Simulation summary

Formula	System	Functional	Remark	Initial-state In 1s binding energy relative to the average for indium in the defect-free film [eV]	Defect-induced initial-state shift in the In 1s binding energy of the same atom [eV]
amorphous phase of In-Ga-Zn-O with 10:1:1 cation stoichiometry	In atom (bonded to 5 O; 3.47 Å from the defect) at an O vacancy (charge 0; the missing O was bonded to 2 Ga and 1 Zn; nearest metals Ga at 1.5 Å, Ga at 1.7 Å, Zn at 2.1 Å, Ga at 3.2 Å and In at 3.5 Å)	DFT-r2SCAN	not checked against measurements; a learned potential made the glass; it may ionize in a larger cell; with the core hole its sign may differ	0.06	0.01
a-InGaO (In:Ga = 1:1)	In atom (bonded to 5 O; to 6 O without the defect; 2.58 Å from the defect) at an O vacancy (charge 0; the missing O was bonded to 3 In and 1 Ga; nearest metals In at 1.7 Å, Ga at 1.8 Å, In at 2.2 Å, In at 2.6 Å and Ga at 3.0 Å)	DFT-r2SCAN	not checked against measurements; a learned potential made the glass; with the core hole its sign may differ	-0.08	0.23
a-InZnO (In:Zn = 5:1)	In atom (bonded to 6 O; 3.27 Å from the defect) at an O vacancy (charge +2; the missing O was bonded to 4 In; nearest metals In at 2.0 Å, In at 2.5 Å, In at 2.9 Å, In at 3.0 Å and Zn at 3.2 Å)	DFT-r2SCAN	not checked against measurements; a learned potential made the glass; includes a lasting rearrangement of the glass; without the cell's charged background, about 0.2 eV higher per unit of positive charge; with the core hole its sign may differ	-0.61	0.07
amorphous In-Ga oxide (In:Ga = 1:5)	In atom (bonded to 6 O; 3.92 Å from the defect) at an O vacancy (charge +2; the missing O was bonded to 3 Ga; nearest metals Ga at 2.1 Å, Ga at 2.3 Å, Ga at 2.7 Å, Ga at 2.7 Å and Ga at 3.8 Å)	DFT-r2SCAN	not checked against measurements; a learned potential made the glass; without the cell's charged background, about 0.2 eV higher per unit of positive charge; with the core hole its sign may differ	-0.20	0.46
a-InZnO (In:Zn = 2:1)	In atom (bonded to 5 O; 3.64 Å from the defect) at an O vacancy (charge +2; the missing O was bonded to 2 In and 1 Zn; nearest metals In at 2.4 Å, Zn at 2.6 Å, In at 2.8 Å, In at 3.0 Å and In at 3.1 Å)	DFT-r2SCAN	not checked against measurements; a learned potential made the glass; without the cell's charged background, about 0.2 eV higher per unit of positive charge; with the core hole its sign may differ	0.17	0.03
reduced-density amorphous InGaZnO4 (ρ = 4.75 g cm⁻³)	In atom (bonded to 5 O; 3.82 Å from the defect) at an O vacancy holding two H (charge 0; as two H on metals; the missing O was bonded to 1 In and 3 Zn; nearest metals Zn at 1.8 Å, In at 1.9 Å, Zn at 2.0 Å, Zn at 3.2 Å and Zn at 3.2 Å)	DFT-r2SCAN	not checked against measurements; a learned potential made the glass; includes a lasting rearrangement of the glass; with the core hole its sign may differ	0.27	0.11
amorphous phase of In-Ga-Zn-O with 3:2:1 cation stoichiometry	In atom (bonded to 6 O; 3.37 Å from the defect) at an O vacancy (charge +2; the missing O was bonded to 1 In, 1 Ga and 2 Zn; nearest metals Ga at 2.3 Å, Zn at 2.3 Å, Zn at 2.5 Å, In at 2.6 Å and Zn at 3.1 Å)	DFT-r2SCAN	not checked against measurements; a learned potential made the glass; without the cell's charged background, about 0.2 eV higher per unit of positive charge; with the core hole its sign may differ	-0.05	-0.01
a-InGaO (In:Ga = 2:1)	In atom (bonded to 7 O; 3.90 Å from the defect) at an O vacancy (charge 0; the missing O was bonded to 4 In; nearest metals In at 1.8 Å, In at 1.9 Å, In at 2.4 Å, In at 2.5 Å and Ga at 3.5 Å)	DFT-r2SCAN	not checked against measurements; a learned potential made the glass; with the core hole its sign may differ	0.15	-0.06
amorphous phase of In-Ga-Zn-O with 3:1:1 cation stoichiometry	In atom (bonded to 6 O; 3.33 Å from the defect) at an O vacancy with one H 2.9 Å away (charge -1; as H on metal; the missing O was bonded to 2 In, 1 Ga and 1 Zn; the metals nearest to the vacant site are Ga at 1.4 Å, In at 2.0 Å, In at 2.2 Å, Zn at 2.4 Å and Ga at 3.2 Å)	DFT-r2SCAN	not checked against measurements; a learned potential made the glass; the structure isn't a minimum in HSE06; it may ionize in a larger cell; metals trap two of the electrons, and in HSE06 such forms are almost never as stable as charge +1; without the cell's charged background, about 0.2 eV higher per unit of positive charge; with the core hole its sign may differ	0.40	-0.05
amorphous phase of In-Ga-Zn-O with 5:1:6 cation stoichiometry	In atom (neighbours O at 2.03, 2.03 and 2.10 Å; H at 1.73 Å; nearest metal Zn at 3.25 Å; 1.73 Å from the defect) at an O vacancy holding one H (charge +1; as H on metal; the missing O was bonded to 2 In and 2 Zn; nearest metals Zn at 2.0 Å, In at 2.1 Å, In at 2.1 Å, Ga at 3.7 Å and Ga at 3.7 Å)	DFT-r2SCAN	not checked against measurements; a learned potential made the glass; includes a lasting rearrangement of the glass; without the cell's charged background, about 0.2 eV higher per unit of positive charge; with the core hole its sign may differ	0.12	0.21
amorphous phase of In-Ga-Zn-O with 5:1:3 cation stoichiometry	In atom (bonded to 5 O; 3.62 Å from the defect) at an O vacancy holding one H (charge +1; as H on metal; the missing O was bonded to 2 In and 2 Zn; nearest metals Zn at 1.9 Å, Zn at 2.0 Å, In at 2.2 Å, In at 2.4 Å and Ga at 3.3 Å)	DFT-r2SCAN	not checked against measurements; a learned potential made the glass; without the cell's charged background, about 0.2 eV higher per unit of positive charge; with the core hole its sign may differ	-0.20	-0.01
amorphous phase of In-Ga-Zn-O with 1:1:2 cation stoichiometry	In atom (bonded to 5 O and 1 H; to 6 O without the defect; 2.40 Å from the defect) at an O vacancy holding one H (charge +1; as H on metal; the missing O was bonded to 2 In and 2 Zn; nearest metals Zn at 1.7 Å, In at 2.2 Å, In at 2.5 Å, Zn at 2.7 Å and Ga at 3.2 Å)	DFT-r2SCAN	not checked against measurements; a learned potential made the glass; without the cell's charged background, about 0.2 eV higher per unit of positive charge; with the core hole its sign may differ	0.41	0.31
amorphous phase of In-Ga-Zn-O with 2:3:1 cation stoichiometry	In atom (with a share of the trapped electrons; neighbours O at 2.17, 2.17, 2.18 and 2.34 Å; nearest metal In at 2.80 Å; 4.26 Å from the defect) at an O vacancy holding one H (charge -1; as H on metal; the missing O was bonded to 3 In and 1 Ga; nearest metals Ga at 2.0 Å, In at 2.3 Å, In at 2.3 Å, In at 2.4 Å and Ga at 2.8 Å)	DFT-r2SCAN	not checked against measurements; a learned potential made the glass; it may ionize in a larger cell; metals trap two of the electrons, and in HSE06 such forms are almost never as stable as charge +1; includes a lasting rearrangement of the glass; without the cell's charged background, about 0.2 eV higher per unit of positive charge; with the core hole its sign may differ	-0.07	-0.27
amorphous In-Zn oxide (In:Zn = 1:1)	In atom (bonded to 5 O; 3.71 Å from the defect) at an O vacancy (charge +2; the missing O was bonded to 1 In and 3 Zn; nearest metals In at 1.9 Å, Zn at 2.2 Å, Zn at 2.6 Å, Zn at 3.0 Å and Zn at 3.3 Å)	DFT-r2SCAN	not checked against measurements; a learned potential made the glass; includes a lasting rearrangement of the glass; without the cell's charged background, about 0.2 eV higher per unit of positive charge; with the core hole its sign may differ	0.42	0.04
a-InZnO (In:Zn = 1:5)	In atom (bonded to 5 O and 1 H; to 6 O without the defect; 2.21 Å from the defect) at an O vacancy holding one H (charge +1; as H on metal; the missing O was bonded to 2 In and 2 Zn; nearest metals Zn at 1.9 Å, In at 2.2 Å, In at 2.4 Å, Zn at 2.7 Å and Zn at 3.6 Å)	DFT-r2SCAN	not checked against measurements; a learned potential made the glass; without the cell's charged background, about 0.2 eV higher per unit of positive charge; with the core hole its sign may differ	0.48	0.26
a-InZnO (In:Zn = 1:2)	In atom (bonded to 6 O; 3.45 Å from the defect) at interstitial H (charge -1; as H on metal; nearest metals In at 1.9 Å, In at 2.0 Å, Zn at 2.8 Å, In at 2.9 Å and Zn at 3.1 Å)	DFT-r2SCAN	not checked against measurements; a learned potential made the glass; usually not the lowest form at this charge; without the cell's charged background, about 0.2 eV higher per unit of positive charge; with the core hole its sign may differ	-0.20	-0.01
a-In2O3	In atom (bonded to 6 O; 2.37 Å from the defect) at an O vacancy (charge +2; the missing O was bonded to 4 In; nearest metals In at 2.4 Å, In at 2.4 Å, In at 2.4 Å, In at 2.5 Å and In at 3.1 Å)	DFT-r2SCAN	not checked against measurements; a learned potential made the glass; without the cell's charged background, about 0.2 eV higher per unit of positive charge; with the core hole its sign may differ	-0.03	0.09
amorphous phase of In-Ga-Zn-O with 4:1:1 cation stoichiometry	In atom (bonded to 5 O; to 6 O without the defect; 2.60 Å from the defect) at interstitial H (charge +1; as a hydroxyl; nearest metals Ga at 2.6 Å, In at 2.6 Å, In at 2.8 Å, In at 3.0 Å and In at 3.3 Å)	DFT-r2SCAN	not checked against measurements; a learned potential made the glass; the structure isn't a minimum in HSE06; includes a lasting rearrangement of the glass; without the cell's charged background, about 0.2 eV higher per unit of positive charge; with the core hole its sign may differ	0.01	0.23
amorphous In-Ga-Zn oxide (In:Ga:Zn = 2:1:2)	In atom (bonded to 4 O; to 6 O without the defect; 2.84 Å from the defect) at an O vacancy holding one H (charge -1; as H on metal; the missing O was bonded to 2 In and 1 Ga; nearest metals Ga at 1.6 Å, In at 1.6 Å, In at 2.8 Å, Ga at 3.2 Å and Zn at 3.5 Å)	DFT-r2SCAN	not checked against measurements; a learned potential made the glass; it may ionize in a larger cell; metals trap two of the electrons, and in HSE06 such forms are almost never as stable as charge +1; without the cell's charged background, about 0.2 eV higher per unit of positive charge; with the core hole its sign may differ	0.07	0.43